{"compound": "NiAs-type vanadium monophosphide", "system": "(10-10)-oriented surface, 10.9 Å thick film", "method": "DFT-PBE", "remark": "doubtful", "DOS within ~0.2 eV of EF [states/eV per atom]": 0.795, "largest atomic spin magnetic moment [μ_B]": 0.853}
{"compound": "AgAuCuSn", "space_group": "P3m1", "system": "(11-20) surface, 6.3 Å film", "method": "DFT-PBEsol", "remark": "doubtful: the k-mesh, or the interpolation on it, may be too coarse", "DOS within ~0.2 eV of EF [states/eV per atom]": 0.351}
{"compound": "TaSnS4", "space_group": "P2/m", "system": "sheet, 2 layers", "method": "DFT (LDA)", "DOS within ~0.2 eV of EF [states/eV per atom]": 0.411}
{"compound": "In2 Mg1", "system": "(010) surface slab, ~9 Å thick ({001} of the parent tetragonal lattice), outermost In replaced by Cd", "method": "PBEsol+D3", "DOS within ~0.2 eV of EF [states/eV per atom]": 0.605}